Calculated properties

Calculations on Ga2BiAs (I-42d) (face: (0 0 1)) with r2SCAN+rVV10, with faces that a learned potential relaxed and DFT didn't yield a formation energy of a 5 nm particle, from slabs that a learned potential relaxed and DFT didn't of -0.045 eV per atom.